Computed values

formula	symmetry	case	method	remark	result
TiSi	Pnma	Si lattice sites left vacant at random, Si-site fraction 24%, overall site fraction 12.0/100, no phonons, direction-averaged	PBEsol + Kubo-Greenwood	not checked against measurements; may be somewhat high, as the method gives the perfect crystal a resistivity too; the host has few or slow carriers, so it may be off severalfold; the lattice partly rebuilt itself on relaxing; a cell changed shape, which a film might not allow; not fully relaxed	electrical resistivity in the T → 0 limit 179 μΩ·cm; residual electrical resistivity normalized by defect concentration 15 μΩ cm per % of sites
Ta2Si in amorphous form	-	simulated melt quench, clamped nuclei	PBEsol + Kubo-Greenwood	the same calculation in r2SCAN missed its lab check on glasses; a learned potential made the glass	residual (temperature-independent) part of the resistivity 176 μΩ·cm